Simulation summary

compound, space group, functional, ΔE_f [eV atom⁻¹]
Li2AlH5, P4/mmm, vdW-DF3-opt1, -0.17